Calculated properties

| Formula | Case | Method | Remark | Result |
|---|---|---|---|---|
| H/Si(110) at a coverage of one H on every top-layer Si atom | etch step (*Si)SiF3 + H2O(g) → *SiH + SiF3(OH)(g) (H2O breaking the last Si-Si back bond; once the site has reacted with 2 HF), supercell cross-section 1.25 nm² | rev-vdW-DF2//r²SCAN+rVV10 | not checked against measurements | adsorption energy before reaction (negative if bound) -0.15 eV |
| hydroxylated α-cristobalite SiO$_{2}$(101) (4.9 OH/nm², single silanols) | etch step (*O)2ZrF2 + HCl(g) → (*O)ZrClF2···*OH (HCl adding across the Zr-O back bond; once the site has reacted with 1 HF; Zr in place of the reacting Si atom; the site also has a dative bond to *OH), supercell cross-section 1.63 nm² | HSE06-D3(BJ)//r²SCAN+rVV10 | not checked against measurements | adsorption energy before reaction (negative if bound) -0.38 eV; reaction energy (from the separated reactants to the product) -0.53 eV; reaction energy (from the separated reactants to the product, at the best site found) -0.65 eV |
| 4H-SiC(0001) with a monolayer of H (one on each outermost Si atom) | etch step (*C)2SiH2 + H(g) → (*C)SiH3 + *C• (H• breaking the Si-C back bond, from the Si side; once the site has reacted with 1 H2), supercell cross-section 0.98 nm² | rev-vdW-DF2//r²SCAN+rVV10 | not checked against measurements; on the hexagonally stacked one of this polytype's two terraces | adsorption energy before reaction (negative if bound) -0.08 eV |
| NH$_{2}$/NH-terminated β-Si$_{3}$N$_{4}$(0001) (6.0 NH$_{2}$/nm², 6.0 NH/nm²) | etch step (*N)2(*NH)SiH + H2O(g) → (*N)2(*NH)Si(OH) + H2(g) (H2O replacing H), supercell cross-section 1.50 nm² | HSE06-D3(BJ)//r²SCAN+rVV10 | not checked against measurements | adsorption energy before reaction (negative if bound) -0.57 eV; reaction energy (from the separated reactants to the separated products) -1.21 eV; reaction energy (from the separated reactants to the adsorbed products, before desorption) -1.29 eV; desorption energy of the gaseous product 0.08 eV |
| H-covered Si(001)-2×1, with one Ge atom just under the site | reaction Si3H8(g) + H* → SiH3* + Si2H6(g) (exchange with a surface group; the molecule's Si atom gives one of its own H atoms to the leaving group, and takes the surface's) at a surface Si atom, 2.36 nm² cell | RPBE//r²SCAN+rVV10 | not checked against measurements | adsorption energy before reaction (negative if bound) 0.44 eV; reaction energy (from the separated reactants to the separated products) -0.07 eV; reaction energy (from the separated reactants to the adsorbed products, before desorption) 0.25 eV; desorption energy of the gaseous product -0.32 eV |
| otherwise H-saturated Ge(110) | reaction SiH2Cl2(g) → SiHCl2* + H* (dissociative adsorption) at two bonded surface atoms (bare Ge and bare Ge), periodic surface cell, 1.36 nm² | RPBE//r²SCAN+rVV10 | not checked against measurements | adsorption energy before reaction (negative if bound) 0.25 eV; reaction energy (from the separated reactants to the product) -0.66 eV |
| hydroxylated monoclinic-phase HfO$_{2}$ (001), bridging OH site density 7.6 per nm² | reaction O-H* + Ti(OiPr)4 → O-Ti(OiPr)3* + iPrOH (first ligand exchange), periodic surface cell, 1.06 nm² | ωB97M-V//r²SCAN+rVV10 | not checked against measurements | adsorption energy before reaction (negative if bound) -2.67 eV; reaction energy (from the separated reactants to the separated products) -2.21 eV; reaction energy (from the separated reactants to the separated products, at the best site found) -2.61 eV; reaction energy (from the separated reactants to the adsorbed products, before desorption) -2.91 eV; desorption energy of the gaseous product 0.71 eV |
| H-covered (0001) surface of AlN | reaction GeH4(g) + H* → GeH3* + H2(g) (exchange with a surface group; the molecule's H atom bonds to the surface group's H atom, and the rest of the molecule stays on the surface) at a surface Al atom, 3/4 ML H, 1.00 nm² supercell | rev-vdW-DF2//r²SCAN+rVV10 | not checked against measurements | adsorption energy before reaction (negative if bound) -0.89 eV; reaction energy (from the separated reactants to the separated products) -0.77 eV; reaction energy (from the separated reactants to the adsorbed products, before desorption) -1.11 eV; desorption energy of the gaseous product 0.33 eV |
| fluorinated α-phase Al$_{2}$O$_{3}$(0001) with 15.3 F per square nanometre | ligand transfer F* + BCl3 → Cl* + BFCl2, which hands Cl to a top Al atom (originally bonded to 3 O and 3 F; already with 1 Cl in place of as many F), 1.37 nm^2 surface supercell | RPBE//r²SCAN+rVV10 | not checked against measurements | adsorption energy before reaction (negative if bound) 0.20 eV; reaction energy (from the separated reactants to the separated products, in the surface's lowest form found) 0.96 eV |
| clean GaAs(001)-(2×4)β2 | reaction SiH4(g) → SiH3* + H* (dissociative adsorption) at the two atoms of one dimer (bare As and bare As), top-dimer site, 2.55 nm² simulation cell | r²SCAN+rVV10 | not checked against measurements | adsorption energy before reaction (negative if bound) -0.35 eV; reaction energy (from the separated reactants to the product) 0.59 eV |
| W(110), with half a layer of O in threefold hollows (2×1) | reaction HfCl4 → HfCl3* + Cl* (dissociative adsorption), 1.13 nm² cell | r²SCAN+rVV10 | not checked against measurements | adsorption energy before reaction (negative if bound) -2.17 eV; reaction energy (from the separated reactants to the product) -2.35 eV; reaction energy (from the separated reactants to the product, at the best site found) -2.55 eV |
| β-ZrF$_{4}$(100) + 1 ZrF$_{4}$ unit | ligand transfer F* + HCl → Cl* + HF, which hands Cl to the added Zr atom (originally bonded to 6 F), 1.54 nm^2 surface supercell | RPBE//r²SCAN+rVV10 | not checked against measurements | adsorption energy before reaction (negative if bound) -0.07 eV; reaction energy (from the separated reactants to the separated products) 0.45 eV; reaction energy (from the separated reactants to the adsorbed products, before desorption) 0.11 eV; desorption energy of the gaseous product 0.34 eV |
| clean AlAs(110) | reaction Al(CH3)3(g) → Al(CH3)2* + CH3* (dissociative adsorption; Al(CH3)2 goes to the As atom and CH3 to the Al atom) at two bonded surface atoms (bare Al and bare As), 1.36 nm² cell | r²SCAN+rVV10 | not checked against measurements | adsorption energy before reaction (negative if bound) -1.68 eV; reaction energy (from the separated reactants to the product) -1.58 eV |
| SnF4(001) | ligand transfer F* + TiCl4 → Cl* + TiFCl3, which hands Cl to a top Sn atom (originally bonded to 6 F), 1.65 nm² cell | RPBE//r²SCAN+rVV10 | not checked against measurements | adsorption energy before reaction (negative if bound) 0.60 eV; reaction energy (from the separated reactants to the separated products) -0.46 eV; reaction energy (from the separated reactants to the adsorbed products, before desorption) 0.02 eV; desorption energy of the gaseous product -0.48 eV |
| clean GaN(10$\bar{1}$0) surface | reaction AsH3(g) → AsH2* + H* (dissociative adsorption; AsH2 goes to the Ga atom and H to the N atom) at two bonded surface atoms (bare Ga and bare N), periodic surface cell, 1.32 nm² | r²SCAN+rVV10 | not checked against measurements | adsorption energy before reaction (negative if bound) -0.87 eV; reaction energy (from the separated reactants to the product) -2.55 eV |
| hydroxylated β-Ga2O3(010), with 5.8 terminal OH and 5.8 bridging OH per nm² | reaction O-H* + SnBr4 → O-SnBr3* + HBr (first ligand exchange), 1.37 nm² cell | HSE06-D3(BJ)//r²SCAN+rVV10 | not checked against measurements | adsorption energy before reaction (negative if bound) -1.77 eV; reaction energy (from the separated reactants to the separated products) -0.04 eV; reaction energy (from the separated reactants to the separated products, at the best site found) -0.96 eV; reaction energy (from the separated reactants to the adsorbed products, before desorption) -0.51 eV; desorption energy of the gaseous product 0.47 eV |